Simulation summary

Calculations on Pd/Ta site exchange in TaPd2 (Immm, No. 71) (charge: 0) with r²SCAN yield a defect formation energy E_form of a closely spaced antisite pair of 1.34 eV.
Calculations on Ag2BeSiSe4(110) surface (I-4, No. 82) (terminated by half a layer of AgBe, with Se beneath) with r²SCAN yield an outward relaxation of surface Ag atoms relative to the slab center of -0.71 angstrom and an outward relaxation of surface Be atoms relative to the slab center of -1.25 angstrom.
Calculations on Se-site N in TeSe2 (R-3m, No. 166) (growth conditions giving the lowest defect formation energy) with r²SCAN+rVV10 with HSE06 band edges yield a charge-state +3 formation energy (EF at the VB maximum) of 3.10 eV, a charge-state +1 formation energy (EF at the VB maximum) of 3.75 eV and a charge-state -1 formation energy (EF at the VB maximum) of 3.59 eV.
With HSE, we obtain for Sb on Ge's site next to Sb on Ge's site in rutile GeO2 (P42/mnm) an Eb for p-type limit, EF = Ev (positive means attraction) of -0.41 eV, an Eb for EF = Ev + Eg/2 (positive means attraction) of -0.41 eV, an Eb for n-type limit, EF = Ec (positive means attraction) of -0.41 eV and an Eb for neutral pair from neutral constituents (positive means attraction) of -0.41 eV.
With r²SCAN, we obtain for La2HfO5(101) surface (Pnma, No. 62) (terminated by half a layer of O, with Hf beneath) an outward relaxation of surface O atoms relative to the slab center of -0.44 angstrom.
Calculations on a disordered solid solution of (CuxAu1−x)2O (x = 0.625) (Pn-3m, No. 224) with r²SCAN yield a mixing enthalpy ΔH_mix of -7.4 meV/atom, an interaction parameter of mixing Ω_mix of -0.047 eV per shared site, a density of 9.28 g/cc and a unit-cell volume increase over the Vegard value of 0.3 %.
Calculations on a native Sc interstitial in delafossite copper scandium oxide (R-3m, No. 166) (growth conditions giving the lowest defect formation energy) with r²SCAN with HSE06 band edges yield a charge-state +3 formation energy (EF at the VB maximum) of 1.88 eV.
Calculations on Na4AuTl(010) surface (Fmmm, No. 69) (terminated by half a layer of Na, with 2 Au beneath) with r²SCAN yield a work function Φ of 2.6 eV.